Simulation summary

AgBiOSe (P4/nmm) by HSE06 → volume 19.0 Å³/atom
Hg2Zn2SSe3 (R3m) by PET-OMAD-S (machine-learned potential) → second-order elastic constant C44 18.17 GPa, Poisson's ratio νH in the Hill approximation 0.344, longitudinal acoustic velocity (polycrystalline average) 3.486 km s⁻¹, aggregate shear-wave velocity VS 1.697 km s⁻¹, elastic Debye temperature θD 195.2 K
AuMnO₂ (R3̄m) by SCAN → magnetic moment per atom 1.00 Bohr magnetons per atom
Au₂SnBi (Pmmn) by LDA (remark: doubtful: the average over energy may be far from the value at the Fermi level itself, and can even change the other way) → electronic DOS in a window of about ±0.2 eV centered on the Fermi energy 0.434 states/eV per atom
ordered LaP₀.₈Sb₀.₂ (C2/m), (001) biaxial strain, ε = -1% by PBEsol → energy difference ΔE with respect to the unstrained lattice 2.582 meV atom⁻¹, mean in-plane stress σ∥ (positive = tensile) -1.424 GPa
In₅GaAl₂N₄Sb₄ (Pm) by PET-MAD-S 1.6 (machine-learned potential) → bulk modulus B0 67 GPa
NbCo₂Al (Fm3̄m), in the NbIr₂Al lattice by PBEsol → magnetic moment per atom 0.50 Bohr magnetons per atom [experimental value: unstrained NbCo2Al (Fm-3m): saturation moment per atom = 0.338 μB (at 4.2 or 5 K)]
Cs2LiInCl6 (Fm-3m) by HSE06 → computed energy gap 4.34 eV
HfRh5 (Cmmm), +3% biaxial strain in the (100) plane by r2SCAN → a-axis length 3.746 Å, b 12.09 Å, c-axis lattice parameter 3.986 Å, crystal density 12.75 g/cm3, average nearest-neighbor distance 2.705 Å, shortest bond length from Hf to its first coordination sphere 2.735 Å
NpNi₂ (R3̄m) by HSE06 → magnetic moment per atom 0.00 Bohr magnetons per atom [experimental value: NpNi2 (cubic Laves phase (MgCu2 type), Fd-3m): saturation moment per atom = 0.333 μB (magnetization)]
Ca₂Ag₅Al₂ (P4/mmm) by PBEsol+SOC (remark: doubtful) → electronic DOS in a window of about ±0.2 eV centered on the Fermi energy 0.476 states/eV per atom
NiAl₃ (Pmmm), (001) biaxial strain, ε = -1.6% by PBEsol → computed energy gap 0.00 eV [experimental value: unstrained NiAl3 (Pnma): band gap = 0 eV (metallic, no gap)]
Zr₃Ti₃C₂N₄ (Pmm2), -1.2% uniaxial strain parallel to [010] by r2SCAN → longest N–X distance (X = first-shell neighbor) 2.308 Å, ⟨ε⊥⟩ 0.246 %
TiSnPtS₆ (R3), (0001) biaxial strain, ε = +2% by LDA (remark: doubtful: it relaxed to a cell whose proportions differ from the given one's by over 8%) → volume 19.5 Å³/atom
Sn4Ta4TeSe3 (I4mm), -2% biaxial strain in the (001) plane by r2SCAN+SOC → computed energy gap 0.00 eV
CaScAl₆ (P4/mmm) by PET-OMat-S (machine-learned potential) → G_VRH 50.43 GPa, E_VRH 120.9 GPa, second-order elastic constant C11 134.0 GPa, second-order elastic constant C12 34.72 GPa, second-order elastic constant C13 34.10 GPa, second-order elastic constant C33 129.1 GPa
CoNi₃Si₂ (P6̄m2) by HSE12s → computed energy gap 0.00 eV
MgZrIrCo (P4₂/mmc) by MACE-MPA-0 (machine-learned potential) → relative energy E_rel (reference: F4̄3m ordering) 34.76 meV atom⁻¹
MnRhCoSi (F4̄3m) by LDA → electronic DOS in a window of about ±0.2 eV centered on the Fermi energy 0.407 states/eV per atom, average Fermi velocity 4.341 10⁵ m/s, spin polarization ratio near the Fermi energy 28.87 %, max. atomic spin moment ms 3.136 μB, MAE (positive for easy axis) 0.000 meV atom⁻¹, MAE density (easy axis if positive) 0.000 MJ/m³
ScPdSn₂ (P4/nmm) by PET-OMat-S (machine-learned potential) → bulk modulus B0 71 GPa
WAs (Cmcm) by mBEEF → electronic DOS in a window of about ±0.4 eV centered on the Fermi energy 0.546 states/eV per atom
AuCu3-type PuAl₃, (001) biaxial strain, ε = +1.5% by rVV10 → volume 19.8 Å³/atom
Fe5Co2Pd (I-4m2) by EAM (force field) → volume 11.8 Å³/atom
Ca₃Bi₂ (R3̄c), in the Sr₃Bi₂ lattice by PBEsol → computed minimum vertical band gap 0.415 eV
Na₂SrSe₂ (P3̄m1) by HSE06 → formation energy -1.60 eV per atom
GdCu₂ (Imma), (001) biaxial strain, ε = +3% by PBEsol → magnetic moment per atom 2.39 Bohr magnetons per atom
In3S4 (Fd-3m), -1% biaxial strain in the (001) plane by r2SCAN → computed energy gap 0.00 eV
Zr₄N₃ (Cmmm) by r2SCAN → electronic DOS in a window of about ±0.2 eV centered on the Fermi energy 0.384 states/eV per atom
ScTiTaO₆ (P3̄1c) by HSE06 → computed energy gap 4.56 eV
MoIrCu₄ (F4̄3m) by rSCAN (remark: doubtful: it includes the strain energy of another functional's geometry) → formation energy 0.12 eV per atom
LaCoGa₂ (Cmcm) by PBEsol → volume 19.0 Å³/atom
PbVF₆ (R3̄), in the PbMoF₆ lattice by PBEsol (remark: doubtful) → max. atomic spin moment ms 0.773 μB